formula  symmetry  case  functional  remark  compression modulus [GPa]  measured
rock-salt indium nitride  Fm-3m  cell parameters taken from HfN  PET-MAD-S 1.6 (machine-learned potential)  -  277  InN (rock-salt, Fm-3m): bulk modulus = 163 GPa (high-pressure phase, zero-pressure value, energy-dispersive XRD)
Ga2AlBN4  R3m  -  PET-OMat-S (machine-learned potential)  -  201  -
V4TiCN4  P3m1  -  SevenNet-l3i5 (machine-learned potential)  -  328  -
HfSiC2  R3m  -  DFT (r2SCAN)  doubtful: the cell is unstable against strain in DFT  172  -